{"compound": "La6ScMg5", "space_group": "Cmmm", "method": "r2SCAN", "shear modulus μ [GPa]": 19.9, "modulus of elasticity in tension [GPa]": 50.1, "Poisson's ratio": 0.26, "crystal density [g/cm3]": 4.39, "bulk modulus −V(∂P/∂V) [GPa]": 34.3, "universal anisotropy factor A_U": 2.8}
{"compound": "MgIrAl2", "space_group": "Cmcm", "method": "r2SCAN", "shear modulus μ [GPa]": 39.3, "modulus of elasticity in tension [GPa]": 104, "Poisson's ratio": 0.32, "crystal density [g/cm3]": 6.62, "bulk modulus −V(∂P/∂V) [GPa]": 96.2, "universal anisotropy factor A_U": 1.3}
{"compound": "La6Ge2AsTe3", "space_group": "C2/m", "method": "r2SCAN+rVV10", "shear modulus μ [GPa]": 35.8, "modulus of elasticity in tension [GPa]": 89.8, "Poisson's ratio": 0.25, "crystal density [g/cm3]": 6.18, "bulk modulus −V(∂P/∂V) [GPa]": 61.1, "universal anisotropy factor A_U": 1.3}
{"compound": "TiTaCAs", "space_group": "P63mc", "method": "r2SCAN", "shear modulus μ [GPa]": 141, "modulus of elasticity in tension [GPa]": 344, "Poisson's ratio": 0.22, "crystal density [g/cm3]": 9.57, "bulk modulus −V(∂P/∂V) [GPa]": 205, "universal anisotropy factor A_U": 0.23}
{"compound": "TiVS3", "space_group": "R-3", "method": "r2SCAN", "shear modulus μ [GPa]": 58.6, "modulus of elasticity in tension [GPa]": 145, "Poisson's ratio": 0.24, "crystal density [g/cm3]": 3.66, "bulk modulus −V(∂P/∂V) [GPa]": 91.2, "universal anisotropy factor A_U": 0.43}
{"compound": "LaMg5Pd2", "space_group": "Immm", "method": "r2SCAN", "shear modulus μ [GPa]": 20.9, "modulus of elasticity in tension [GPa]": 56.0, "Poisson's ratio": 0.34, "crystal density [g/cm3]": 4.45, "bulk modulus −V(∂P/∂V) [GPa]": 57.1, "universal anisotropy factor A_U": 0.88}
{"compound": "TlClO3", "space_group": "R3m", "method": "r2SCAN", "shear modulus μ [GPa]": 10.6, "modulus of elasticity in tension [GPa]": 27.6, "Poisson's ratio": 0.30, "crystal density [g/cm3]": 5.59, "bulk modulus −V(∂P/∂V) [GPa]": 22.0, "universal anisotropy factor A_U": 0.73, "experiment": "density = 5.5 g/cm³ (trigonal)"}
{"compound": "Gd2WO6", "space_group": "P2_12_12_1", "method": "r2SCAN", "shear modulus μ [GPa]": 61.2, "modulus of elasticity in tension [GPa]": 161, "Poisson's ratio": 0.31, "crystal density [g/cm3]": 8.15, "bulk modulus −V(∂P/∂V) [GPa]": 142, "universal anisotropy factor A_U": 0.03}